At the ωB97X-D3(BJ) level, gaseous AsHCl2⁺ (doublet, cation of: dichloroarsine) shows a zero-point energy of 0.294 eV.
According to ωB97X-D3(BJ), gaseous MoO(OEt) (name: ethoxooxomolybdenum) has a zero-point energy of 1.999 eV.
At the ωB97X-D3(BJ) level, gaseous Ti(allyl)Cl3⁺ (doublet, rearranged, cation of: (allyl)trichlorotitanium) shows a zero-point energy of 2.097 eV.
According to ωB97X-D3(BJ), gaseous SiMe3I⁺ (doublet, cation of: iodotrimethylsilane) has a zero-point energy of 3.045 eV.
At the ωB97X-D3(BJ) level, gaseous SiMe3(dmp) (name: (3-dimethylaminopropyl)trimethylsilane) shows a zero-point energy of 7.633 eV.
According to ωB97X-D3(BJ), gaseous SiI(OMe)2 (name: iododimethoxosilicon) has a zero-point energy of 2.366 eV.
At the ωB97X-D3(BJ) level, gaseous Mo(NH2)2⁺ (quartet, cation of: diamidomolybdenum) shows a zero-point energy of 1.373 eV, a lowest harmonic wavenumber of 106 cm-1 and a highest harmonic wavenumber of 3604 cm-1.
At the ωB97X-D3(BJ) level, gaseous MeCN⁺ (doublet, cation of: acetonitrile) shows a zero-point energy of 1.105 eV, a lowest harmonic wavenumber of 289 cm-1 and a highest harmonic wavenumber of 3080 cm-1.